Calculated properties

WC gives ZrCo5 in Cmmm (remark: doubtful: it includes the strain energy of another functional's geometry) a relative energy E_rel (reference: F-43m structure) of 70.12 meV/atom.